Ag3AsS3 [C2/c], -3% strain applied along the [001] axis / PBE+D3 / hole mass (harmonic mean over directions): 1.417 m_e
Ba2O6ScTa [Pmm2], ε_biax = -3% in the (010) plane, all other strains zero / GGA-PBE / hole mass (harmonic mean over directions): 1.596 m_e